DFT results

[HSE06-D3(BJ)//r2SCAN+rVV10 with a ωB97M-V cluster correction] hydroxylated α-cristobalite SiO2(101) with 4.9 single silanols per nm², reaction O-H* + ReF6 → O-ReF5* + HF (first ligand exchange), A = 1.63 nm² per surface cell (remark: r2SCAN+rVV10 missed its lab check on barriers): Ea (relative to the adsorbed state) = 0.61 eV, transition state energy with respect to the isolated reactants = 0.26 eV, backward barrier from the adsorbed products = 0.58 eV, energetic span δE, max(Ej − Ei) with state j after state i, desorption included = 0.61 eV